First-principles data

Q: What does DD-RSH-CAM give for Ce on Al's site in GaAl3P4 [P-43m] (an ordered alloy)?
A: The distance from the Ce atom to its nearest neighbour, P (charge +1) is 2.63 Å, the displacement of the Ce atom from the lattice site (charge +1) is 0.07 Å, the distance from the Ce atom to its nearest neighbour, P (charge 0) is 2.72 Å and the displacement of the Ce atom from the lattice site (charge 0) is 0.08 Å.